Simulation summary

a-GaZnO (Ga:Zn = 5:1), O atom (bonded to 2 Ga and 2 Zn; 3.20 Å from the defect) at interstitial H (charge +1; as a hydroxyl; nearest metals Ga at 2.3 Å, Zn at 2.4 Å, Zn at 2.8 Å, Ga at 3.0 Å and Ga at 3.3 Å)
functional: r²SCAN
remark: not checked against measurements; a learned potential made the glass; without the cell's charged background, about 0.2 eV higher per unit of positive charge; with the core hole its sign may differ
O 1s binding energy shift in the initial-state approximation, relative to the O mean in the pristine film: 0.38 eV
initial-state oxygen 1s core-electron binding energy minus that of the same atom without the defect: 0.50 eV